## HfZrO4 [Pc], Si_Hf–H_i complex, polar orthorhombic phase, Hf and Zr in alternate (001) planes, charge +1, C1 symmetry
PBEsol at r2SCAN's lattice results
remark: the structure may be metastable in r2SCAN
length of the defect's H-O bond: 0.999 Å
d(H···O) from the defect H to the closest acceptor it faces: 1.75 Å
⟨d(Si–O)⟩ over 5 O neighbors of the defect Si: 1.825 Å

## zinc blende GeSi [F-43m], point defect Cu_i, ordered model, charge +1, no free-carrier scattering, 1e20 defects/cm³
HSE06 (partly with r2SCAN force constants) + T-matrix and Boltzmann transport results
remark: the same calculation in r2SCAN missed its lab check on dopants that give free carriers; the real, disordered material conducts heat much less well
κL reduction at 300 K: 61 %
thermal resistivity increment ΔW (300 K): 12 m K/kW

## bare Mo(110), reaction GaCl3 → GaCl2* + Cl* at a full inhibitor layer of butanethiol (bound by BuSH → C4H9S* + ½ H2; 5.9 per nm²), 1.54 nm² cell
rev-vdW-DF2//r2SCAN+rVV10 results
remark: not checked against measurements; other bonds change too; the inhibitors move aside, over an unknown barrier
reaction energy from the separated reactants to the adsorbed products: -0.91 eV

## gas-phase ligand exchange Al(CH3CH(CH3)O)(CH3)2 + SiH3N(CH3)2 → Al(CH3CH(CH3)O)(N(CH3)2)(CH3) + SiH3CH3
transition-state theory with Eckart tunneling on PBE0-D3(BJ)//ωB97X-D3(BJ) results
remark: not checked against measurements
log₁₀ of the rate coefficient in cm³ molecule⁻¹ s⁻¹ at 100 °C in the high-pressure limit: -19.0
log₁₀ of the rate coefficient in cm³ molecule⁻¹ s⁻¹ at 200 °C in the high-pressure limit: -18.7
log₁₀ of the rate coefficient in cm³ molecule⁻¹ s⁻¹ at 300 °C in the high-pressure limit: -18.5
log₁₀ of the rate coefficient in cm³ molecule⁻¹ s⁻¹ at 400 °C in the high-pressure limit: -18.3

## CH2NCH adsorbed on Hf/N-terminated HfN(100)
rev-vdW-DF2 results
remark: the program warned about an electronic state
shortest adsorbate-to-substrate C–Hf bond distance: 2.34 Å
shortest adsorbate-to-substrate N–Hf bond distance: 2.28 Å
longest intra-adsorbate C-H bond length: 1.12 Å
longest intra-adsorbate C-N bond length: 1.44 Å

## 2H-WSe2 [P63/mmc], C on Se's site
HSE06 results
acceptor ionization energy (−1/0): 0.81 eV
(−1/0) thermodynamic transition level below the conduction band edge: 0.71 eV

## (Er, F) co-doped anatase TiO2 (1 Er_Ti + 1 F_O in 8 f.u.), lowest arrangement found, stress-free, space group Cmm2
r2SCAN+rVV10 results
remark: not checked against measurements
mean distance between titanium and its coordinating neighbours: 1.937 Å
effective coordination number (ECoN) of Ti: 5.8
mean distance between erbium and its coordinating neighbours: 2.194 Å
effective coordination number (ECoN) of Er: 5.8

## amorphous oxide with a metal composition of In:Ga:Zn = 2:1:1, O atom (bonded to 2 In and 1 Ga; 3.44 Å from the defect) at an O vacancy holding one H (charge +1; as H on metal; the missing O was bonded to 3 In and 1 Ga; nearest metals In at 2.0 Å, Ga at 2.0 Å, In at 2.7 Å, In at 3.3 Å and Ga at 3.6 Å)
r²SCAN results
remark: such values missed their lab check; a learned potential made the glass
¹⁷O C_Q: 4.71 MHz
electric-field-gradient (EFG) asymmetry η: 0.55

## SiF2I adsorbed on the Si-terminated TaSi2(10-12) surface
rev-vdW-DF2 results
remark: this method missed its lab check
E_f (vs. HF(g), SiH4(g), HI(g), H2(g)): -4.20 eV

## zinc-blende InP [F-43m], As on In's site, in the growth that favours it most, with chemical potentials relative to the elements of -0.02 eV for As and -0.71 eV for In
r2SCAN+rVV10 with HSE06 band edges results
remark: not checked against measurements
energy of formation for net charge +2 with the electron chemical potential at the VBM: 0.36 eV
energy of formation for net charge +1 with the electron chemical potential at the VBM: 0.83 eV
energy of formation for net charge 0 with the electron chemical potential at the VBM: 1.68 eV
energy of formation for net charge -1 with the electron chemical potential at the VBM: 3.53 eV
defect formation energy with EF halfway between the VBM and CBM: 1.54 eV

## LuAgSn [P-62m], r2SCAN structure
r2SCAN + spin-orbit coupling + Boltzmann transport with a constant mean free path results
remark: the same calculation in r2SCAN missed its lab check; so anisotropic that a polycrystal's value can lie far from the mean
ordinary Hall effect (OHE) coefficient in a weak a-axis magnetic field at 295 K (negative for electrons): -28.0 ×10⁻¹⁰ m³/C
295 K low-field ordinary Hall coefficient (B along c, electrons negative, holes positive): 51.6 ×10⁻¹⁰ m³/C
ordinary Hall coefficient R0 in the weak-field limit at 295 K, averaged over directions (negative for electron-like carriers): -1.43 ×10⁻¹⁰ m³/C

## InGaZnO4 in a low-density amorphous state at 5.53 g/cm³, O atom (bonded to 3 In and 1 Zn at 2.03 to 2.21 Å), defect-free, quenched sample 2
r2SCAN with semicore states results
remark: such values missed their lab check; a learned potential made the glass
¹⁷O C_Q: 2.54 MHz

## decomposition of adsorbed CH3C(C)(CH3)NH2 to adsorbed CH3C(C)CH3 and adsorbed NH2 on the Ni(111) surface
harmonic transition-state theory on RPBE//rev-vdW-DF2 results
log10(kf/s⁻¹) at 200 °C: 2.0
log10(kf/s⁻¹) at 300 °C: 4.0
log10(kf/s⁻¹) at 400 °C: 5.4
log10 of the reverse rate coefficient in s⁻¹ per surface site at 300 °C, for unit coverages of the reacting species: 0.7

## cleavage of one Al–Cl bond of Al(acac)Cl2* to yield Al(acac)Cl* and Cl* on the Al/Rh-terminated (110) surface of RhAl, acac: acetylacetonate
harmonic transition-state theory on RPBE//rev-vdW-DF2 results
log10 of the reverse rate coefficient in s⁻¹ per surface site at 300 °C, for unit coverages of the reacting species: 6.1
log10 of the reactive uptake coefficient per gas-surface collision at T = 300 °C: -17.6

## the reaction CH2C(C)CH* → CH2CC* + CH* on Ru(0001) precovered with 3.9 CN per nm², 1.02 nm² cell
harmonic transition-state theory on optB88-vdW//rev-vdW-DF2 results
remark: the same calculation in rev-vdW-DF2 missed its lab check on clean surfaces' barriers; the layer rearranges into a higher form than its reference, and a lower one may exist
log10 of the reverse rate coefficient in s⁻¹ per surface site at 300 °C, for unit coverages of the reacting species: 4.3

## hydroxylated α-cristobalite SiO2(101) (single silanols, 4.9 OH/nm²), surface O atom (bonded to H and Si, and to Hf of the adsorbate; level with the adsorbate-free surface's top heavy atom) beside the adsorbed product of the step O-Hf(C5H5)(NMe2)2* → O-Hf(C5H5)(NMeCH2)* + HNMe2 (earlier: HfCp(NMe2)3 binds at O-H and loses NMe2 as HNMe2), coverage 0.61 per nm²
r2SCAN ΔSCF on r2SCAN+rVV10 geometries results
remark: its lab check passed, but had no case like this; the product may have lower forms
oxygen 1s ionisation energy referred to the adsorbate-free surface's vacuum level after calibration against a single measured line: 539.44 eV
O 1s CLS relative to the substrate component: 1.47 eV
initial-state contribution to the substrate-referenced oxygen 1s binding-energy shift: 1.40 eV
ΔBE_final(O 1s) vs. substrate peak: 0.07 eV

## ceria (CeO2) [Fm-3m], point defect H_i
HSE06 results
remark: not checked against measurements
emission FWHM at 300 K for hole capture in charge state 0: 0.58 eV

## O on N's site in a stack of monoclinic HfO2(010) between TiN(001) electrodes with 3.7 more O per nm², 4.2 Å inside the electrode from interface 1, at a site bonded to 6 Ti, 9.4×10¹³ per cm²
PBEsol results
remark: one site in one model
Bader partial charge of O: -1.41 e

## monoclinic HfO2 [P21/c], N on O's site, threefold O site, charge -1, no free-carrier scattering, 1e20 defects/cm³, averaged over directions
r2SCAN + T-matrix and Boltzmann transport results
remark: this method missed its lab check on dopants that give free carriers; the defect's scattering is probably a little low; the host's anharmonic force constants fit less well than usual
lattice thermal conductivity (LTC) at T = 200 K: 20.7 W m⁻¹ K⁻¹
lattice thermal conductivity (LTC) at T = 400 K: 9.31 W m⁻¹ K⁻¹
lattice thermal conductivity (LTC) at T = 600 K: 6.23 W m⁻¹ K⁻¹

## a 5-layer stack of MoS2 in AbA BcB CaC BcB CaC stacking, sites lettered from the bottom, anions in capitals
r2SCAN+rVV10 results
remark: not checked against measurements
V_2 − V_1 (mean electrostatic potential at each layer's atoms, layers numbered from the bottom): -46.9 mV
sheet density of electrons donated by layer 1 to layer 2 above: 1.68 ×10¹² cm⁻²
V_3 − V_2 (mean electrostatic potential at each layer's atoms, layers numbered from the bottom): -54.9 mV
sheet density of electrons donated by layer 2 to layer 3 above: 1.78 ×10¹² cm⁻²
V_4 − V_3 (mean electrostatic potential at each layer's atoms, layers numbered from the bottom): 53.9 mV
sheet density of electrons donated by layer 3 to layer 4 above: -1.80 ×10¹² cm⁻²

## SiCl4/C49-TiSi2(021) (Si-terminated, a < c < b)
optB88-vdW//rev-vdW-DF2 results
remark: the same calculation in rev-vdW-DF2 missed its lab check on binding energies
Gibbs free energy change on adsorption (harmonic) at 200 °C and 10 Pa: 0.72 eV
Gibbs free energy change on adsorption (harmonic) at 300 °C and 10 Pa: 0.94 eV
Gibbs free energy change on adsorption (harmonic) at 400 °C and 10 Pa: 1.17 eV

## Ti on free-standing 1L h-BN with a single-ring hexavacancy
r2SCAN+rVV10 results
remark: this method missed its lab check
E_ads at the most favorable site, referenced to the isolated atom, positive for binding: 6.62 eV
lowest-energy-site energy with respect to bulk titanium: -1.75 eV
energy change from an adatom on the pristine sheet to the most stable site: -5.79 eV

## YAG (Y3Al5O12), point defect Na_i
r²SCAN results
d_min(Na–O), q = +1: 1.99 Å

## H-covered 4H-SiC(11-20), neutral Ge atom on Si's site, 1.07 nm² cell
r2SCAN+rVV10 results
remark: this method missed its lab check
segregation energy from the fifth atomic layer to the top atomic layer (negative if favourable): -0.21 eV
segregation energy from the fifth atomic layer to the second atomic layer (negative if favourable): -0.02 eV
segregation energy from the fifth atomic layer to the third atomic layer (negative if favourable): -0.01 eV
segregation energy from the fifth atomic layer to the fourth atomic layer (negative if favourable): 0.00 eV